Within r2SCAN, GdCoIn5 intermetallic [#123] is found to have a Co quadrupolar coupling magnitude of 6.60 MHz and a highest-frequency Co NQR line of 1.35 MHz.